Simulation summary

[LDA on r²SCAN+rVV10 geometries] free-standing ZrO2 slab (parent phase: cubic Fm-3m, orientation: (111), cation layers: 5), with 2 H2O taken up on each face per 45 Å² cell (remark: not checked against measurements): bulk energy of the parent phase with respect to monoclinic P21/c bulk = 94.9 meV per cation